Computed values

Cs4Cd2GeSiTe8 (Pca21, no. 29), (201) surface
functional: r2SCAN+rVV10
remark: perhaps lowered by a distortion
surface energy: 0.34 J/m^2

TlBiCu4W2O12 (P212121, no. 19)
functional: r2SCAN+U
density ρ: 7.38 g/cm^3
energy relative to the most stable decomposition products: 81 meV atom⁻¹

InGaAl2N4 (P-4m2, no. 115)
functional: r2SCAN meta-GGA
bulk elastic modulus: 187 GPa

In4S5 (P-3m1, no. 164)
functional: r2SCAN+rVV10
formation enthalpy: -0.64 eV per atom